Computed values

Crystal & Space group & Case & Functional & Remark & Result \\
\hline
Lu$_{5}$Si$_{3}$ & #193 & after r2SCAN structural relaxation & HSE06 hybrid DFT & - & ballistic conductance per area (across the (0001) plane) 0.228 ×10¹⁵ S/m²; ballistic conductance per area (across the (10-10) plane) 0.190 ×10¹⁵ S/m²; ballistic conductance per area (across the (11-20) plane) 0.191 ×10¹⁵ S/m²; ballistic conductance per area (across the (10-11) plane) 0.219 ×10¹⁵ S/m² \\
Pb$_{5}$Sc$_{6}$ & #72 & at the r2SCAN equilibrium geometry, lattice constants ordered c < a < b & LAK & - & ballistic conductance per area (across the (111) plane) 0.179 ×10¹⁵ S/m² \\
zirconium(I) bromide & #166 & after r2SCAN structural relaxation & GGA-PBEsol & without dispersion, so weakly bound layers or chains may lie too far apart; its Fermi surface is small, so slight doping could change this greatly; it has a gap, or nearly one, in some functional, so may be no metal & ballistic conductance per area (across the (0001) plane) 0.00351 ×10¹⁵ S/m²; ballistic conductance per area (across the (10-10) plane) 0.0464 ×10¹⁵ S/m²; ballistic conductance per area (across the (11-20) plane) 0.0465 ×10¹⁵ S/m²; ballistic conductance per area (across the (10-11) plane) 0.0462 ×10¹⁵ S/m² \\
Al$_{3}$Pt$_{2}$ & #164 & - & TASK & not checked against measurements & ballistic conductance per area (across the (0001) plane) 0.310 ×10¹⁵ S/m²; ballistic conductance per area (across the (10-10) plane) 0.479 ×10¹⁵ S/m²; ballistic conductance per area (across the (11-20) plane) 0.483 ×10¹⁵ S/m²; ballistic conductance per area (across the (10-11) plane) 0.433 ×10¹⁵ S/m²; ballistic conductance per area (mean over all planes) 0.431 ×10¹⁵ S/m² \\